First-principles data

Q: What does vdW-DF2 give for RuCpEt(CO)2 adsorbed on bare TiN(100) (coverage 0.86 per nm², intact)?
A: The shortest C-Ti bond length between adsorbate and surface is 2.15 Å.